We ran HSE06 on a substitutional Si impurity at the P site (next to 1 B) in monoclinic GaBPSb (#8) (1/6 substitution) (remark: doubtful: it includes the strain energy of another functional's geometry) and found that its substitution energy is 1.25 eV.
When a substitutional Sb impurity at the Al site in tetragonal RuAl2 (#139) (1/32 substitution) is calculated with vdW-DF-cx (remark: doubtful: it includes the strain energy of another functional's geometry), the substitution energy is 2.05 eV.
When a substitutional O impurity at the N site (site 2 of 3) in rhombohedral Sc4In3N7 (#146) (1/14 substitution) is calculated with r²SCAN, the substitution energy is -1.95 eV.
When a substitutional Ti impurity at the Sc site (site 1 of 3) in orthorhombic MgSc3Pt2 (#26) (1/12 substitution) is calculated with PET-MAD-S 1.6 (machine-learned potential), the substitution energy is 0.80 eV.
We ran r²SCAN+SOC on Hf substituting for Zr (3-fold site) in Zr3C2Sn (P63/mmc) (1 in 18) and found that its substitution energy is 0.06 eV.
When a substitutional Au impurity at the Ir site in cubic W6IrCo (#200) (1/4 substitution) is calculated with r²SCAN (remark: doubtful: it includes the strain energy of another functional's geometry), the substitution energy is 1.62 eV.
When C substituting for Se in chalcopyrite AgAlSe2 (I-42d) (1 in 16) is calculated with BEEF-vdW (remark: doubtful: it includes the strain energy of another functional's geometry), the substitution energy is 4.41 eV.
We ran HSE06 on a substitutional Ni impurity at the Si site (4-fold site) in tetragonal Sr2MgAu4Si3 (#115) (1/12 substitution) (remark: doubtful) and found that its substitution energy is 1.23 eV.
We ran LDA on a substitutional As impurity at the Si site (3-fold site) in orthorhombic ZrPtSi2 (#63) (1/36 substitution) (remark: doubtful: it includes the strain energy of another functional's geometry) and found that its substitution energy is 0.99 eV.
We ran r²SCAN+rVV10 on a substitutional Ag impurity at the Cu site in tetragonal Cu2ZnSnS4 (copper zinc tin sulphide) (#121) (1/10 substitution) and found that its substitution energy is 0.53 eV.
When a substitutional Lu impurity at the La site in hexagonal La3ZnAlS7 (#173) (1/12 substitution) is calculated with vdW-DF-cx (remark: doubtful: it includes the strain energy of another functional's geometry), the substitution energy is 0.90 eV.
When Al substituting for In (site 1 of 2) in YZnIn6 (P4/mmm) (1 in 24) is calculated with HSE06 (remark: doubtful: it includes the strain energy of another functional's geometry), the substitution energy is 0.31 eV.
When a substitutional Ni impurity at the Cu site in cubic NbCo2Cu (#225) (1/8 substitution) is calculated with r²SCAN, the substitution energy is 0.18 eV.
We ran r²SCAN on a substitutional Al impurity at the Fe site in tetragonal MnFePt4Ga2 (#123) (1/4 substitution) and found that its substitution energy is -1.56 eV.
When a substitutional Sb impurity at the vanadium site in C15 Laves phase TaV2 (1/16 substitution) is calculated with MACE-MPA-0 (machine-learned potential), the substitution energy is 0.03 eV.
We ran mBEEF on a substitutional Y impurity at the Sc site in tetragonal MgSc2Si2 (#127) (1/12 substitution) (remark: doubtful: it includes the strain energy of another functional's geometry) and found that its substitution energy is -0.07 eV.
When a substitutional Te impurity at the As site (site 2 of 3) in rhombohedral Ga4Al2PAs5 (#146) (1/20 substitution) is calculated with r²SCAN+D4, the substitution energy is 1.29 eV.
We ran r²SCAN on a substitutional Pb impurity at the In site in rhombohedral InGaAl2O6 (#160) (1/4 substitution) and found that its substitution energy is 3.50 eV.
When Te substituting for Sb in In4P3Sb (Amm2) (1 in 4) is calculated with HSE06 (remark: doubtful: it includes the strain energy of another functional's geometry), the substitution energy is 0.35 eV.
We ran LDA on a substitutional Te impurity at the S site (next to 1 Ca and 3 Mo) in rhombohedral CaMo6S8 (#148) (1/16 substitution) (remark: doubtful: it includes the strain energy of another functional's geometry) and found that its substitution energy is 2.29 eV.
We ran MACE-MPA-0 (machine-learned potential) on Cl substituting for S (site 4 of 4) in Cd5ZnS6 (R3) (1 in 12) and found that its substitution energy is -0.01 eV.
We ran r²SCAN on a substitutional Al impurity at the Mo site in D019 MoCo3 (#194) (1/6 substitution) and found that its substitution energy is -0.59 eV.
When P substituting for S (site 3 of 5) in Zn7S5Te2 (P1) (1 in 10) is calculated with LDA (remark: doubtful: it includes the strain energy of another functional's geometry), the substitution energy is 2.03 eV.
When a substitutional Zn impurity at the Sn site in cubic TiRhCoSn (#216) (1/8 substitution) is calculated with r²SCAN+rVV10 (remark: not the ground state), the substitution energy is 0.27 eV.